Simulation summary

Crystal & Space group & Method & Remark & Result \\
\hline
BiNaTe$_{2}$ & I4$_{1}$/amd & HSE & without spin-orbit coupling & calculated energy band gap 0.75 eV \\
Hg$_{2}$CsBr$_{4}$ & P-1 & r²SCAN+rVV10 & - & volumetric mass density 5.84 g/cm3; formation energy ΔE$_{cp}$ relative to the most competing phases 36 meV per atom; cohesive energy of the solid 2.12 eV per atom \\
Ca$_{4}$Tl$_{3}$O$_{9}$ & C2/m & r²SCAN & - & shear modulus of elasticity 40 GPa; Young's modulus 108 GPa \\
hexagonal nickel(II) telluride & - & r²SCAN+rVV10 & - & a-axis plasma frequency 5.28 eV; intraband plasma frequency for b-axis polarisation 5.28 eV; plasma frequency along the c axis 6.45 eV; intraband plasma frequency maximised over crystal directions 6.45 eV \\
CaB2C2 & I4/mcm & HSE & - & phonon thermal conductivity in the direction of highest conductivity at 300 K from HSE06 Boltzmann transport calculations 47.13 W/mK; Δκ$_{L}$/κ$_{L}$ from natural to isotopically pure composition (HSE06, 300 K) 11.9 % \\
SnMn$_{2}$CdO$_{6}$ & R3 & HSE & - & calculated energy band gap 1.33 eV \\
LaCrPO6 & Cc & r²SCAN+U & - & shear modulus of elasticity 64 GPa; Young's modulus 172 GPa \\
ordered In$_{0.5}$Al$_{0.5}$Sb & P-4m2 & DD-r²SCANH with spin-orbit coupling & - & calculated energy band gap 1.14 eV \\
InKTe$_{2}$ & I4/mcm & r²SCAN's bands fitted to HSE06's (with spin-orbit coupling) & - & band-gap energy of the bands employed, from HSE06 with spin-orbit coupling (SOC) 1.58 eV \\
ordered W$_{0.25}$Mo$_{0.75}$ & Fm-3m & G0W0 from r²SCAN & - & G0W0 electron lifetime at 2 eV 12.3 fs; G0W0 electron inelastic mean free path at 2 eV 6.1 nm; G0W0 electron inelastic mean free path at 5 eV 1.6 nm; hot-hole lifetime at 2 eV (G0W0) 14.5 fs; inelastic mean free path (IMFP) of 2 eV holes from G₀W₀ 7.5 nm \\
ordered SiSe$_{0.25}$S$_{0.75}$ & P-1 & r²SCAN+rVV10 & - & net magnetization 0.00 μ_B/atom \\
ZnCuAgGeTe$_{4}$(102) surface & I-4 & r²SCAN+rVV10 & - & surface energy 0.45 J/m^2 \\